crystal, space group, method, maximum thickness-shear mode (TSM) coupling k² [%], "maximum e31,f [C m⁻²]", "largest ratio of the squared effective piezoelectric coefficient e31,f to the absolute permittivity [GPa]"
Y3Cu3Sb4, I-43d, DFT-r2SCAN, 3.7, 0.80, 2.3